Computed values

wurtzite-type Zn0.67Mg0.33O containing Sc at 12.5% of cation sites and charge-balancing cation vacancies at 6.25% of cation sites, fully relaxed, single Zn23Mg16Sc6O48 SQS, single domain by PBEsol (remark: the same calculation in r2SCAN+rVV10 missed its lab check; uncertain, as one strain is very soft) => piezo coefficient d31 -23.8 pm/V, piezo coefficient d15 -7.4 pm/V